Calculated properties

MoO2F/Mo(111)
functional: detailed balance with unit sticking on RPBE//rev-vdW-DF2
remark: the same calculation in rev-vdW-DF2 missed its lab check on binding energies
log10 of the desorption rate constant in s⁻¹ at 200 °C: -34.8
log10 of the desorption rate constant in s⁻¹ at 300 °C: -25.4
log10 of the desorption rate constant in s⁻¹ at 400 °C: -18.8